We ran r2SCAN+U on Ba3PtV4P8O32 [P1, #1] and found that its formation enthalpy is -2.61 eV atom⁻¹.
When Al2Sr2O5 [Pbam, #55] is calculated with r2SCAN, the formation enthalpy is -3.19 eV atom⁻¹.
We ran r2SCAN on AlIn3F6 [Immm, #71] and found that its formation enthalpy is -2.60 eV atom⁻¹.
We ran r2SCAN on Ga8Mn9S20 [P3m1, #156] and found that its formation enthalpy is -0.90 eV atom⁻¹.
When BeZn3O4 [Pmn21, #31] is calculated with r2SCAN+rVV10, the formation enthalpy is -1.98 eV atom⁻¹.
When Ag4PbMg13In2Te20 [P1] is calculated with r2SCAN+rVV10, the formation enthalpy is -0.70 eV atom⁻¹.
We ran r2SCAN on ZnNiLi2Sb2 [F-43m, #216] and found that its formation enthalpy is -0.39 eV atom⁻¹.
We ran r2SCAN on Ti2O [Cmcm] and found that its formation enthalpy is -1.78 eV atom⁻¹.
When ScBaON [Pmmn, #59] is calculated with r2SCAN+rVV10, the formation enthalpy is -2.47 eV atom⁻¹.
When Li4Cs2Se2S [I4/mmm, #139] is calculated with HSE06, the formation enthalpy is -1.31 eV atom⁻¹.
When Zr6Cu17Al7 [Fm-3m] is calculated with r2SCAN, the formation enthalpy is -0.35 eV atom⁻¹.
We ran r2SCAN+rVV10 on Cu10Li12Te11 [P1, #1] and found that its formation enthalpy is -0.64 eV atom⁻¹.
Experiment gives Cu2Se (phase not stated) a formation enthalpy of -59.4 kJ/mol (298 K). When dicopper selenide [P-1, #2] is calculated with r2SCAN, the formation enthalpy is -0.12 eV atom⁻¹.
When VNiO4 [P-1, #2] is calculated with r2SCAN+U, the formation enthalpy is -1.68 eV atom⁻¹.
We ran r2SCAN on Sb4OS3Br4 [P1] and found that its formation enthalpy is -0.64 eV atom⁻¹.
We ran r2SCAN+rVV10 on Zn12CdMg11O24 [P-3m1, #164] and found that its formation enthalpy is -2.23 eV atom⁻¹.